First-principles data

| Formula | Symmetry | Theory | Remark | Result |
|---|---|---|---|---|
| FeCo (110) [Pm-3m] on Li<sub>2</sub>O (111) [Fm-3m] | - | r²SCAN+rVV10 with HSE06 band edges | this method failed a lab check: a barrier's change between two metals on one substrate | n-type SBH 4.68 eV; p-type SBH 1.98 eV |
| ZnS (110) [F-43m]/AgGaS<sub>2</sub> (101) [I-42d] interface | - | r²SCAN+rVV10 with HSE06 band edges | - | VBO (ZnS relative to AgGaS<sub>2</sub>) -0.424 eV; CBO (ZnS relative to AgGaS<sub>2</sub>) 0.709 eV |
| CdIn2GeN4 | Pmn21 | r²SCAN | - | net spin moment 0.00 μB/atom |
| Al (110) [Fm-3m] deposited on MgAl<sub>2</sub>O<sub>4</sub> (110) [Fd-3m] | - | r²SCAN+rVV10 | this method failed a lab check: work of separation | work of separation per unit area 1.48 J/m^2 |
| BaF<sub>2</sub> (111) [Fm-3m]/SnTe (111) [Fm-3m] interface | - | r²SCAN+rVV10 with HSE06 band edges | - | VBO (BaF<sub>2</sub> relative to SnTe) -5.25 eV; CBO (BaF<sub>2</sub> relative to SnTe) 3.33 eV |
| V<sub>2</sub>O<sub>5</sub> (001) [P2<sub>1</sub>/m] deposited on SnS<sub>2</sub> (0001) [P-3m1] | - | r²SCAN+rVV10 | - | work of separation per unit area 0.190 J/m^2; shortest nearest-neighbour distance across the interface 3.09 Å; interface dipole 0.521 eV |
| D023 HfAl<sub>3</sub> | I4/mmm | r²SCAN | - | net spin moment 0.00 μB/atom |
| BiGaGe<sub>6</sub>O<sub>16</sub> | Pmmn | r²SCAN | - | G-modulus 124 GPa; elastic modulus 313 GPa |
| Pm-3m PrMg(100) on Fm-3m BaO(100) | - | r²SCAN+rVV10 with HSE06 band edges | this method failed a lab check: a barrier's change between two metals on one substrate; 4f levels left out | n-type SBH 0.0246 eV; p-type SBH 3.20 eV |
| ScSb (100) [Fm-3m] deposited on 4H SiC (10-10) | - | r²SCAN+rVV10 | this method failed a lab check: work of separation | work of separation per unit area 1.76 J/m^2 |
| Pm-3m HoRh(110) on P63/m Si3N4(10-10) | - | r²SCAN+rVV10 | - | shortest nearest-neighbour distance across the interface 2.20 Å; interface dipole -1.55 eV |
| K<sub>2</sub>SnCl<sub>6</sub> (100) [Fm-3m] deposited on AlGaN<sub>2</sub> (010) [Pmc2<sub>1</sub>] [wurtzite (10-10)] | - | r²SCAN+rVV10 | - | work of separation per unit area 0.470 J/m^2; shortest nearest-neighbour distance across the interface 2.47 Å; interface dipole -2.33 eV |
| Ce (111) on top of LiYF<sub>4</sub> (112) (scheelite structure) | - | r²SCAN+rVV10 with HSE06 band edges | - | n-type SBH 2.63 eV |
| SiO<sub>2</sub> (001) [P4<sub>1</sub>2<sub>1</sub>2] deposited on AlP (100) [F-43m], fit 2 | - | r²SCAN+rVV10 | - | shortest nearest-neighbour distance across the interface 1.74 Å |
| Zr<sub>3</sub>Te | I-4 | r²SCAN | - | mean atomic volume 23.0 Å3/atom |
| LiZnP (110) [F-43m]/Sb<sub>2</sub>S<sub>3</sub> (100) [Pnma] interface | - | r²SCAN+rVV10 with HSE06 band edges | - | VBO (LiZnP relative to Sb<sub>2</sub>S<sub>3</sub>) 1.29 eV; CBO (LiZnP relative to Sb<sub>2</sub>S<sub>3</sub>) 1.35 eV |
| MgF<sub>2</sub> (100) [P4<sub>2</sub>/mnm] deposited on Sr<sub>3</sub>V<sub>2</sub>O<sub>8</sub> (01-12) [R-3m] | - | r²SCAN+rVV10 | - | work of separation per unit area 0.927 J/m^2; shortest nearest-neighbour distance across the interface 2.01 Å; interface dipole 0.889 eV |
| I-42d SiO2(110) on Pmc21 AlInN2(010) [wurtzite (10-10)] | - | r²SCAN+rVV10 with HSE06 band edges | - | VBO (SiO<sub>2</sub> relative to AlInN<sub>2</sub>) -2.71 eV; CBO (SiO<sub>2</sub> relative to AlInN<sub>2</sub>) 2.60 eV |
| Sr<sub>2</sub>Cd<sub>2</sub>SbAsF<sub>2</sub> | Pmma | r²SCAN+rVV10 | - | formation energy from the elements -2.02 eV per atom |
| Ru<sub>5</sub>Si<sub>3</sub> (110) [Pbam] deposited on CaI<sub>2</sub> (0001) [P-3m1] | - | r²SCAN+rVV10 | this method failed a lab check: work of separation | work of separation per unit area 0.477 J/m^2 |
| In<sub>0.125</sub>Ga<sub>0.875</sub>As<sub>0.8125</sub>P<sub>0.1875</sub>/In<sub>0.25</sub>Al<sub>0.75</sub>P heterojunction, pseudomorphic on GaAs(001) | - | HSE06+SOC | - | CBO (In<sub>0.25</sub>Al<sub>0.75</sub>P relative to In<sub>0.125</sub>Ga<sub>0.875</sub>As<sub>0.8125</sub>P<sub>0.1875</sub>) -0.0228 eV; VBO (In<sub>0.125</sub>Ga<sub>0.875</sub>As<sub>0.8125</sub>P<sub>0.1875</sub> relative to In<sub>0.25</sub>Al<sub>0.75</sub>P) 0.770 eV; calculated band gap of In<sub>0.125</sub>Ga<sub>0.875</sub>As<sub>0.8125</sub>P<sub>0.1875</sub> 1.30 eV; calculated band gap of In<sub>0.25</sub>Al<sub>0.75</sub>P 2.05 eV |
| Ge2Si2O7 | P21 | HSE | - | calculated E<sub>g</sub> 5.49 eV |
| Au (110) [Fm-3m] deposited on BaZrO<sub>3</sub> (110) [Pm-3m], fit 2 | - | r²SCAN+rVV10 | - | shortest nearest-neighbour distance across the interface 2.11 Å; interface dipole 0.751 eV |
| BaWO<sub>4</sub> (001) [I4<sub>1</sub>/a]/BaZnF<sub>4</sub> (010) [Cmc2<sub>1</sub>] interface | - | r²SCAN+rVV10 with HSE06 band edges | - | VBO (BaWO<sub>4</sub> relative to BaZnF<sub>4</sub>) 1.34 eV; CBO (BaWO<sub>4</sub> relative to BaZnF<sub>4</sub>) 0.386 eV |
| ScAl<sub>3</sub> (111) [Pm-3m] deposited on CdF<sub>2</sub> (111) [Fm-3m] | - | r²SCAN+rVV10 | - | shortest nearest-neighbour distance across the interface 1.77 Å; interface dipole -0.0893 eV |
| SrS (100) [Fm-3m] deposited on TmNiSb (100) [F-43m], fit 2 | - | r²SCAN+rVV10 | - | work of separation per unit area 1.52 J/m^2; shortest nearest-neighbour distance across the interface 2.54 Å; interface dipole -1.79 eV |
| IrGe (001) [Pnma] deposited on GaP (100) [F-43m] | - | r²SCAN+rVV10 | this method failed a lab check: work of separation | work of separation per unit area 2.48 J/m^2 |
| CrO<sub>2</sub> (100) [P4<sub>2</sub>/mnm] deposited on ScPt<sub>3</sub> (100) [Pm-3m] | - | r²SCAN+rVV10 | - | work of separation per unit area 3.15 J/m^2; shortest nearest-neighbour distance across the interface 1.97 Å; Φ(CrO<sub>2</sub>) − Φ(ScPt<sub>3</sub>) 1.87 eV |
| RuSi (110) [P2<sub>1</sub>3]/BeTe (110) [F-43m] interface | - | r²SCAN+rVV10 with HSE06 band edges | - | VBO (RuSi relative to BeTe) 0.547 eV; CBO (RuSi relative to BeTe) -1.14 eV |
| TiN on InGaP2(001) | - | r²SCAN with HSE06 band edges | this method failed a lab check: a barrier's change between two contacts on one III–V crystal; this method failed a lab check: a barrier's change between two nitrides or other such compounds on Si or Ge | n-type SBH 1.06 eV; p-type SBH 0.677 eV |
| monolayer ZrSeS stacked on monolayer PdS<sub>2</sub> | - | r²SCAN+rVV10 with HSE06 band edges | - | CBO (ZrSeS relative to PdS<sub>2</sub>) -0.805 eV |
| CoAl (110) on top of Mo<sub>2</sub>C (111) (ζ-Fe2N structure) | - | r²SCAN+rVV10 | - | interface separation energy 3.30 J/m^2; work of adhesion (lesser of the work of separation and twice the metal surface energy) 3.30 J/m^2; equilibrium contact angle 76.6 deg; equilibrium interfacial distance d<sub>0</sub> 1.70 Å |